GGA-PBEsol gives orthorhombic ordered Cd₀.₅Hg₀.₅S₀.₅Te₀.₅ (Pmm2) a lowest ω_opt(Γ) (< 0 if imaginary) of 13.25 cm^-1.
r²SCAN predicts that triclinic GaScSe₃TeZn (P1) (on the lattice of ZnAlGaSe3Te) has a lowest ω_opt(Γ) (< 0 if imaginary) of 57.31 cm^-1, a direction-averaged optical dielectric constant of 7.097 and a mean long-wavelength refractive index of 2.664.
r²SCAN predicts that tetragonal CoIrRh₂ (I4̄m2) has a lowest ω_opt(Γ) (< 0 if imaginary) of 167.5 cm^-1.
r²SCAN predicts that rhombohedral AlB₂GaO₇Sr (R3) (+1.5% biaxial strain in the (0001) plane) has a lowest ω_opt(Γ) (< 0 if imaginary) of 27.00 cm^-1.
EAM (force field) gives L10 AuCu (P4/mmm) (+2% uniaxial strain along [110]) (remark: doubtful: it relaxed to a cell whose proportions differ from the given one's by over 8%) a lowest ω_opt(Γ) (< 0 if imaginary) of 141.3 cm^-1.
r2SCAN+rVV10 predicts that monoclinic I₆Pb₂V (C2/m) (on the lattice of VSn2I6) has a lowest ω_opt(Γ) (< 0 if imaginary) of 15.01 cm^-1.
GGA-PBEsol gives tetragonal CrMo₂Ta₃ (P4/mmm) (on the lattice of Ta3WMo2) a lowest ω_opt(Γ) (< 0 if imaginary) of 62.28 cm^-1.
PET-MAD-S 1.6 (machine-learned potential) gives CaAgCuSi2 (I-4m2) (at 4.5 GPa) a lowest ω_opt(Γ) (< 0 if imaginary) of 112.6 cm^-1.
PET-OMAD-S (machine-learned potential) gives cubic Ag₃Pt (Pm3̄m) (+2% biaxial strain in the (111) plane, other dimensions held) a lowest ω_opt(Γ) (< 0 if imaginary) of 103.7 cm^-1.
PET-OMat-S (machine-learned potential) predicts that L12 AgPt₃ (Pm3̄m) (-1.6% uniaxial strain along [001]) has a lowest ω_opt(Γ) (< 0 if imaginary) of 107.3 cm^-1.
MACE-MPA-0 (machine-learned potential) gives monoclinic Br₂ClHRb₄ (P2/m) a lowest ω_opt(Γ) (< 0 if imaginary) of 34.96 cm^-1.
r²SCAN gives orthorhombic CaCu₂O₄ (Pmna) a lowest ω_opt(Γ) (< 0 if imaginary) of 105.1 cm^-1, an orientation-averaged phonon thermal conductivity at room temperature of 9.183 W m-1 K-1 and an average lattice thermal conductivity of the isotopically pure crystal at room temperature of 9.282 W m-1 K-1.
PET-OMat-S (machine-learned potential) predicts that cubic HfRh₂Zn (Fm3̄m) has a lowest ω_opt(Γ) (< 0 if imaginary) of 160.0 cm^-1.
GGA-PBEsol gives CoCu2In (P4/mmm) a lowest ω_opt(Γ) (< 0 if imaginary) of 124.0 cm^-1, a basal-plane resistivity due to electron-phonon scattering at room temperature of 8.868 μΩ·cm, an e-ph resistivity at room temperature (I ∥ c) of 18.55 μΩ·cm, a λ of 0.142 and an electron mean free path (EMFP) at room temperature of 15.80 nm.
r²SCAN predicts that monoclinic AsAuCsK (P2₁/m) (at 2 GPa) has a lowest ω_opt(Γ) (< 0 if imaginary) of 42.97 cm^-1.
r²SCAN gives Ag3TiF7 (Cm) (on the lattice of Ag3HfF7) a lowest ω_opt(Γ) (< 0 if imaginary) of 25.57 cm^-1.